[PBEsol] monoclinic RbSbO2 [C2/c]: volume per atom = 20.7 Å³/atom